Calculated properties

At the DFT-r2SCAN level, a Ga atom (bonded to 4 O; 3.57 Å from the defect) at an O vacancy holding two H (charge +2; as one H on metal and a hydroxyl; the missing O was bonded to 2 Ga and 2 Zn; nearest metals Ga at 1.7 Å, Ga at 2.3 Å, Zn at 2.4 Å, Zn at 2.5 Å and Ga at 3.5 Å) in amorphous oxide of Ga and Zn in the atomic ratio 2:1 (remark: such values missed their lab check; a learned potential made the glass) shows a ⁷¹Ga quadrupolar coupling constant C_Q of -19.2 MHz and an asymmetry parameter η of the electric field gradient tensor of 0.83. According to DFT-r2SCAN, a Ga atom (bonded to 4 O at 1.82 to 1.86 Å) in amorphous oxide of In and Ga in the atomic ratio 1:5 (defect-free, quenched sample 6) (remark: such values missed their lab check; a learned potential made the glass) has a ⁷¹Ga quadrupolar coupling constant C_Q of 11.3 MHz and an asymmetry parameter η of the electric field gradient tensor of 0.71. According to HSE06 on r2SCAN geometries, a Ga atom (bonded to 4 O; 3.19 Å from the defect) at interstitial H (charge -1; as a hydroxyl; nearest metals Ga at 2.4 Å, Ga at 2.4 Å, Ga at 2.5 Å, Ga at 3.0 Å and Ga at 3.2 Å) in amorphous form of Ga2O3 (remark: such values missed their lab check; a learned potential made the glass; metals trap two of the electrons) has a ⁷¹Ga quadrupolar coupling constant C_Q of -15.9 MHz. At the HSE06 on r2SCAN geometries level, a Ga atom (bonded to 4 O at 1.82 to 1.89 Å) in amorphous oxide of Ga and Zn in the atomic ratio 5:1 (defect-free, quenched sample 6) (remark: such values missed their lab check; a learned potential made the glass; the sign means little, as η is near 1) shows a ⁷¹Ga quadrupolar coupling constant C_Q of -14.6 MHz.